Computed values

Task: estimate the HSE06+D3(BJ) result for the (111) cubic Ag2O surface (13.6 Å slab).
Answer: electron affinity χ 4.07 eV

Task: estimate the r²SCAN+D4 result for the (010) surface of Sr2CN2Cl2 [C2/m] (10.6 Å film).
Answer: electron affinity χ 1.07 eV

Q: What does PW91 give for the (11-20) trigonal CdGeN2 surface [P3m1] (4.9 Å slab)?
A: The electron affinity χ is 4.95 eV.

Task: estimate the HSE06 result for the (11-20) trigonal MgCdAsCl surface [P3m1] (6.6 Å slab).
Answer: electron affinity χ 4.05 eV

Q: What does RPBE give for the (11-20) rhombohedral MgZn4Te5 surface [R3m] (8.8 Å slab)?
A: The electron affinity χ is 3.09 eV.

Measurements on SiO2 (amorphous) find an electron affinity of 0.9 eV (300 K, approximate).
Q: What does PBE give for a (110) slab of stishovite (SiO2) [P4_2/mnm] (5.9 Å slab)?
A: The electron affinity χ is 3.87 eV.

Task: estimate the PBE+D4 result for the (11-20) rhombohedral KNaI2 surface [R-3m] (9.4 Å slab).
Answer: electron affinity χ 2.07 eV

Q: What does AM05 give for the (11-20) rhombohedral GaAl4P4As surface [R3m] (5.8 Å slab)?
A: The electron affinity χ is 4.91 eV.

Q: What does LDA give for the (11-20) trigonal HfZr2S6 surface [P-3m1] (9.4 Å slab)?
A: The electron affinity χ is 5.09 eV.

Experiment gives GaAs (cubic, F-43m) an electron affinity of 4.07 eV.
Task: estimate the LDA result for the (10-10) wurtzite GaAs surface (6.9 Å slab).
Answer: electron affinity χ 4.01 eV

Q: What does HSE06@PBE give for the (001) surface of rutile GeO2 [P42/mnm] (4.4 Å film)?
A: The electron affinity χ is 6.35 eV.

Task: estimate the PBEsol result for the (001) orthorhombic SnPb2S3 surface [Immm] (12.4 Å slab).
Answer: electron affinity χ 3.41 eV